Simulation summary

[r²SCAN+rVV10] surface with Miller indices (100) of HfO2 in its monoclinic P21/c structure, with water at a chemical potential of -1.0 eV from a free molecule's energy at 0 K, lowest termination found (remark: this method missed its lab check): surface energy = 1.09 J/m²